Computed values

HSE06 run on In_P point defect near the Al₂O₃/In-terminated InP(001) heterointerface, 1.1 Å into the InP from interface 2, the lower cation-terminated (001) face of InP against Al2O3, at a site bonded to 4 In (remark: one site in one model; a metastable level; includes a wider rearrangement of the stack; this method missed its lab check; includes rebonding) finished: vertical charge transition level above the InP VBM (charge +4 → +3) = 1.06 eV, energy gained by relaxing the defect in charge state +3 from the geometry of charge state +4 = 0.94 eV, 1D configuration coordinate offset ΔQ, charge states +4/+3 = 15.1 amu^½ Å